First-principles data

Li6PO5Br (F-43m), neutral O interstitial, 52-atom cell
functional: PBEsol
total spin magnetic moment of the cell: 2 μ_B
maximum site-projected spin moment: 1.298 μ_B

In₅GaP₄Sb₂ (P3m1, no. 156), neutral In vacancy (site 5 of 5), 36-atom simulation cell
functional: mBEEF
remark: doubtful
total spin magnetic moment of the cell: 0.333 μ_B
maximum site-projected spin moment: 0.083 μ_B

K2RuO2F4 (C2/m), Cl substituting for O, 1 in 8
functional: LDA
total spin magnetic moment of the cell: 2.993 μ_B
maximum site-projected spin moment: 1.713 μ_B

Ac₂MnNiO₆ (C2/m, no. 12), Ge dopant on a Mn site, 1-in-4 replacement
functional: vdW-DF2
total spin magnetic moment of the cell: 17 μ_B
maximum site-projected spin moment: 2.823 μ_B

LiTl₄F₅ (I4/m, no. 87), S dopant on a F site (2-fold site), 1-in-15 replacement
functional: AM05
total spin magnetic moment of the cell: 1 μ_B
maximum site-projected spin moment: 0.377 μ_B

wolframite InTaO₄ (P2/c, no. 13), Y dopant on a Ta site, 1-in-4 replacement
functional: r²SCAN
total spin magnetic moment of the cell: 2 μ_B
maximum site-projected spin moment: 0.597 μ_B

SiO₂ (P6₃22, no. 182), Be dopant on a Si site, 1-in-12 replacement
functional: PBEsol
total spin magnetic moment of the cell: 2 μ_B

CaCu₂SiS₄ (I-42m, no. 121), neutral Ca vacancy, 32-atom simulation cell
functional: r²SCAN
total spin magnetic moment of the cell: 1.989 μ_B
maximum site-projected spin moment: 0.132 μ_B

ordered Ba₀.₅Sr₀.₅Al₂O₄ (Imm2, no. 44), neutral H interstitial, 28-atom simulation cell
functional: TM
total spin magnetic moment of the cell: 0.958 μ_B
maximum site-projected spin moment: 0.124 μ_B

ordered In₀.₁₂₅Ga₀.₈₇₅Te₀.₁₂₅Se₀.₈₇₅ (P3m1, no. 156), Cl dopant on a Se site (site 3 of 7), 1-in-21 replacement
functional: rVV10
remark: doubtful
total spin magnetic moment of the cell: 0.272 μ_B
maximum site-projected spin moment: 0.017 μ_B

CsAcS₂ (R3m, no. 160), neutral S vacancy (site 2 of 2), 28-atom simulation cell
functional: PBEsol
remark: doubtful: the moment doesn't fit the electron count, so bands are partly filled on this k-mesh
total spin magnetic moment of the cell: 0.750 μ_B
maximum site-projected spin moment: 0.026 μ_B

Ga2Te5 (I4/m), Pb substituting for Ga, 1 in 16
functional: r²SCAN
total spin magnetic moment of the cell: 1 μ_B
maximum site-projected spin moment: 0.117 μ_B

ZnHfN2 (I-42d), neutral Zn-on-Hf antisite, 32-atom cell
functional: BEEF-vdW
total spin magnetic moment of the cell: 1.997 μ_B
maximum site-projected spin moment: 0.225 μ_B

In₄Al₃As₆Sb (Cm, no. 8), neutral As vacancy (site 3 of 6), 42-atom simulation cell
functional: r²SCAN+rVV10
remark: doubtful: the moment doesn't fit the electron count, so bands are partly filled on this k-mesh
total spin magnetic moment of the cell: 0.874 μ_B
maximum site-projected spin moment: 0.095 μ_B

FrCu₃S₂ (P-3m1, no. 164), neutral S antisite on the Cu site, 36-atom simulation cell
functional: HSE06
remark: doubtful
total spin magnetic moment of the cell: 1 μ_B

KAgF₆ (R-3m, no. 166), Cd dopant on an Ag site, 1-in-4 replacement
functional: PBEsol+D3(BJ)
total spin magnetic moment of the cell: 3.001 μ_B
maximum site-projected spin moment: 0.359 μ_B

UO2 (Fm-3m), Cl substituting for O, 1 in 16
functional: PBEsol
total spin magnetic moment of the cell: 17 μ_B
maximum site-projected spin moment: 1.683 μ_B

NiBiF5 (C2/c), Sn substituting for Bi, 1 in 4
functional: r²SCAN
remark: not the ground state
total spin magnetic moment of the cell: 7 μ_B
maximum site-projected spin moment: 1.738 μ_B

In₂Si₂O₇ (Fd-3m, no. 227), Cu dopant on a Si site, 1-in-8 replacement
functional: r²SCAN
total spin magnetic moment of the cell: 1 μ_B
maximum site-projected spin moment: 0.510 μ_B

CuZnP₂O₇ (C2, no. 5), F dopant on an O site (site 1 of 4), 1-in-28 replacement
functional: r²SCAN+rVV10
total spin magnetic moment of the cell: 3 μ_B

Gd₂Mo₃O₁₂ (P-42₁m, no. 113), Ta dopant on a Mo site (site 1 of 2), 1-in-6 replacement
functional: SCAN+rVV10
total spin magnetic moment of the cell: 27 μ_B
maximum site-projected spin moment: 6.825 μ_B

Fe-langasite Ba₃Fe₃Si₂NbO₁₄, Ge dopant on a Si site, 1-in-4 replacement
functional: r²SCAN
remark: not the ground state
total spin magnetic moment of the cell: 30 μ_B
maximum site-projected spin moment: 3.867 μ_B

BaLaAgS₃ (Cmcm, no. 63), Sb dopant on a S site (5-fold site), 1-in-18 replacement
functional: PBEsol
total spin magnetic moment of the cell: 1 μ_B
maximum site-projected spin moment: 0.290 μ_B

chalcopyrite CuGaS2 (I-42d), Rh substituting for Cu, 1 in 8
functional: r²SCAN
total spin magnetic moment of the cell: 2 μ_B
maximum site-projected spin moment: 1.159 μ_B

Mn₂TiCrTe₆ (R3, no. 146), neutral Te antisite on the Mn site (next to 6 Te and 1 Ti), 30-atom simulation cell
functional: HSE06
total spin magnetic moment of the cell: 3.352 μ_B
maximum site-projected spin moment: 4.512 μ_B

CdZn3O4 (Pmm2), Ni substituting for Zn (site 2 of 2), 1 in 12
functional: PBEsol+U
total spin magnetic moment of the cell: 2.028 μ_B
maximum site-projected spin moment: 1.716 μ_B

PbCdSe2 (R3m), Sb substituting for Se (3-fold site), 1 in 14
functional: rVV10
total spin magnetic moment of the cell: 0.978 μ_B
maximum site-projected spin moment: 0.275 μ_B

Al₃PAs₂ (P6₃mc, no. 186), Ge dopant on an As site (site 1 of 2), 1-in-16 replacement
functional: PBEsol
remark: doubtful: the moment doesn't fit the electron count, so bands are partly filled on this k-mesh
total spin magnetic moment of the cell: 0.556 μ_B
maximum site-projected spin moment: 0.111 μ_B

Sn2PtS3Se3 (P3m1), Ga substituting for Sn (site 1 of 2), 25% Ga
functional: rVV10
remark: doubtful
total spin magnetic moment of the cell: 0.154 μ_B
maximum site-projected spin moment: 0.076 μ_B

Cu6ZnO8 (Fm-3m), Mn substituting for Zn, 1 in 4
functional: r²SCAN+rVV10
remark: doubtful
total spin magnetic moment of the cell: 6.299 μ_B

Sc₃AlO₆ (R-3, no. 148), P dopant on an O site (site 2 of 2), 1-in-24 replacement
functional: r²SCAN+rVV10
total spin magnetic moment of the cell: 1 μ_B
maximum site-projected spin moment: 0.452 μ_B

Sn₃O₄ (P2₁/c, no. 14), Cu dopant on a Sn site (6-fold site), 1-in-12 replacement
functional: LDA
remark: doubtful
total spin magnetic moment of the cell: 0.000 μ_B
maximum site-projected spin moment: 0.000 μ_B